Relaxed structures from a DFT study of the gas-phase reaction Hf(CH3O)(MeCp)2(CH3) + cyclo[CH2SiH2CH2SiH2] → Hf(CH2SiH2CH2SiH2(cyclo[CHCHCHCHC(CH3)]))(CH3O)(MeCp)(CH3); second reactant: a molecular model of a carbosilane ring of two Si, surface modeled: a low-k organosilicate

They can include metastable forms and fragments. Learned potentials proposed many of the starting structures.

A free molecule (16 C, 28 H, 1 Hf, 1 O and 2 Si atoms, singlet), relaxed in ωB97X-D3(BJ):
48
pbc="F F F"
Hf 1.241 1.59 0.266
C -0.938 1.94 -0.098
H -1.201 3.01 -0.036
H -1.092 1.617 -1.145
Si -1.998 0.96 1.054
H -1.207 -0.146 1.684
H -2.441 1.819 2.192
C -3.485 0.149 0.249
H -4.23 0.921 -0.004
H -3.951 -0.545 0.967
Si -3.014 -0.77 -1.306
H -4.04 -1.763 -1.718
H -2.845 0.213 -2.413
C -1.375 -1.678 -1.044
H -0.638 -0.92 -0.737
C -1.652 -2.758 -0.051
H -1.92 -2.58 0.993
C -1.579 -3.957 -0.684
H -1.784 -4.932 -0.236
C -1.181 -3.743 -2.071
H -1.032 -4.534 -2.81
C -1.017 -2.411 -2.297
C -0.562 -1.732 -3.554
H -1.335 -1.055 -3.955
H -0.315 -2.468 -4.333
H 0.334 -1.116 -3.365
C 2.182 2.734 -1.407
H 1.776 2.353 -2.363
H 1.962 3.815 -1.364
H 3.28 2.625 -1.457
C 1.768 -0.208 3.215
H 2.485 -0.879 2.72
H 0.76 -0.627 3.081
H 1.994 -0.21 4.294
C 1.859 1.187 2.659
C 2.987 1.771 2.025
H 3.937 1.267 1.836
C 2.668 3.111 1.671
H 3.326 3.814 1.162
C 1.336 3.357 2.075
H 0.778 4.282 1.926
C 0.835 2.173 2.679
H -0.164 2.041 3.095
C 1.912 -1.59 -0.278
H 2.9 -1.734 0.193
H 1.972 -1.93 -1.326
H 1.174 -2.224 0.242
O 1.531 -0.243 -0.227
